Simulation summary

* CH₃CH(CH₃)OH(a) → CH₃CH(CH₂)OH(a) + H(a) on Ir(111) precovered with 1.9 hexafluoroacetylacetonato ligands/nm², 1.61 nm² cell, hfac: hexafluoroacetylacetonate: r2SCAN+rVV10//rev-vdW-DF2 (remark: the same calculation in rev-vdW-DF2 missed its lab check on clean surfaces' barriers; the clean surface's cell may differ in width) energy of the transition state less that on the clean surface, both relative to the gas -0.29 eV
* HCOOH(a) → HCOO(a) + H(a) on Ru(0001) precovered with 1.3 hexafluoroacetylacetonato ligands/nm², 1.59 nm² cell, hfac: hexafluoroacetylacetonate: optB88-vdW//rev-vdW-DF2 (remark: the same calculation in rev-vdW-DF2 missed its lab check on clean surfaces' barriers; the clean surface's cell may differ in width) energy of the transition state less that on the clean surface, both relative to the gas -0.10 eV
* the reaction AlH3(N(CH3)3)* → AlH2(N(CH3)3)* + H* on Mo(110) precovered with 2.3 (Cp) per nm², 1.75 nm² cell: rev-vdW-DF2 (remark: this method missed its lab check on clean surfaces' barriers; the clean surface's cell may differ in width) energy of the transition state less that on the clean surface, both relative to the gas 0.31 eV